We ran r²SCAN+rVV10 on Mo1 Se2 Te4 W2 (P-6m2) and found that its in-plane (ab) electron effective mass is 0.46 m_e.

We ran r²SCAN+rVV10 on CsPbIBr2 (P4/mbm) and found that its in-plane (ab) electron effective mass is 1.3 m_e and its effective mass of electrons along the crystallographic c axis is 0.078 m_e.